{"compound": "Sc₄CoNi₃ intermetallic", "space_group": "P4/mmm", "method": "WC", "net spin moment [μ_B/atom]": 0.05}
{"compound": "Tl₂Te₃ (thallium telluride)", "space_group": "C2/c", "system": "(010) face, 9.7 Å thick", "method": "r2SCAN", "valence band maximum below the vacuum level [eV]": 4.73}
{"compound": "Ta₉VMo₆ intermetallic", "space_group": "Cm", "system": "large pair separation", "method": "LDA", "remark": "doubtful: it includes the strain energy of another functional's geometry", "E_int of the pair (< 0 for attraction) [eV]": -0.081}
{"compound": "rhombohedral graphite (C)", "space_group": "R-3m", "system": "P substituting for C, 1 in 64", "method": "HSE06", "calculated energy separation between the highest filled and lowest empty states [eV]": 0.000, "total spin moment per cell [Bohr magnetons]": 1, "maximum spin magnetic moment on a single atom [Bohr magnetons]": 0.122}